Calculations on gallium replacing tantalum (Ga_Ta) in Aurivillius-phase SrBi₂Ta₂O₉ [Cmc2₁] (growth conditions chosen to minimise the dopant's formation energy, chemical potentials of -3.65 eV (Ga) and -8.85 eV (Ta) referenced to the elements) with r2SCAN with HSE06 band edges (remark: not checked against measurements) yield a formation energy at the VBM for charge state 0 of 2.75 eV, a formation energy at the VBM for charge state -2 of 4.71 eV and a ΔHf (EF = E_VBM + Eg/2) of 0.94 eV.